Simulation summary

SCAN gives the (001) surface of rock-salt GaTe in Fm-3m (17.4 Å film) a WF of 4.6 eV. PBEsol gives the (10$\bar{1}$0) surface of delafossite CuYO$_{2}$ in #166 (7.1 Å film) a WF of 4.4 eV.